First-principles data

At the r2SCAN level, an O vacancy near the interface of amorphous Al2O3 on amorphous In3GaZn2O8 (4.2 Å into the amorphous Al2O3 from interface 2, at a site bonded to 3 Al) (remark: one site in one model; shallow levels aren't counted; a lower structure may be missing) shows a thermodynamically stable charge state for all Fermi levels in the gap of amorphous In₃GaZn₂O₈ of 2 e.
At the TASK level, H_i point defect near the interface of a-HfO₂ on a-In₃GaZn₂O₈ (amorphous In₃GaZn₂O₈ layer, 3.0 Å away from interface 1, bonded to 1 oxygen when the charge is +1, and to 1 gallium and 1 indium when it is -1) (remark: one site in one model; shallow levels aren't counted) shows a thermodynamically stable charge state for all Fermi levels in the gap of amorphous In₃GaZn₂O₈ of 1 e.